First-principles data

Q: What does HSE06 give for gallium substituting for aluminum (Ga_Al) in α-Al₂O₃ (charge -1, spin 1/2, about C3 symmetry, nucleus: O with 4 Al at 1.82 to 2.03 Å, 4.2 Å from the atom with the most spin, mean of 3 alike) (remark: this charge is never the stable one)?
A: The principal component of A(¹⁷O) with the smallest absolute value is -9.22 MHz, the ¹⁷O A-tensor eigenvalue of intermediate magnitude is -9.26 MHz, the ¹⁷O principal hyperfine coupling constant (largest in magnitude) is -11.2 MHz and the core-polarization contribution to the ¹⁷O isotropic hyperfine coupling constant is 0.25 MHz.

Q: What does HSE06 give for gallium substituting for silicon (Ga_Si) in alpha-quartz SiO₂ (charge 0, spin 1/2, about C1 symmetry, nucleus: O with 1 Si at 1.69 Å and 1 Ga at 2.00 Å, with the most spin) (remark: HSE06, which gave the structure, may spread the hole too far)?
A: The principal component of A(¹⁷O) with the smallest absolute value is 78.2 MHz, the ¹⁷O A-tensor eigenvalue of intermediate magnitude is 79.7 MHz, the ¹⁷O principal hyperfine coupling constant (largest in magnitude) is -306 MHz and the core-polarization contribution to the ¹⁷O isotropic hyperfine coupling constant is 108 MHz.

Q: What does HSE06 give for iron substituting for hafnium (Fe_Hf) in monoclinic HfO₂ in P2₁/c (charge -2, spin 2, about C1 symmetry, nucleus: O with 2 Hf at 1.99 to 2.01 Å and 1 Fe at 2.15 Å, 2.15 Å from the atom with the most spin)?
A: The principal component of A(¹⁷O) with the smallest absolute value is -6.63 MHz, the ¹⁷O A-tensor eigenvalue of intermediate magnitude is -7.42 MHz, the ¹⁷O principal hyperfine coupling constant (largest in magnitude) is -13.0 MHz and the core-polarization contribution to the ¹⁷O isotropic hyperfine coupling constant is 1.41 MHz.